Calculated properties

compound & symmetry & system & method & remark & result \\
\hline
ZnSnN2 & No. 26 & - & hybrid DFT (HSE06) & - & calculated least direct gap 1.30 eV \\
RbUCl6 & No. 148 & - & r²SCAN+rVV10 & the magnetic order is undecided & largest atomic moment 1.09 μB; magnetisation 0.05 T; lead of parallel spins over the best other order 0.0 meV per magnetic atom \\
PrAsO3 & No. 11 & - & r²SCAN+rVV10 & - & shear modulus 57 GPa; Young's modulus 146 GPa \\
Sr5Ta4O15 & P-3m1 & (01-13) surface & r²SCAN+rVV10 & - & surface energy 1.25 J/m² \\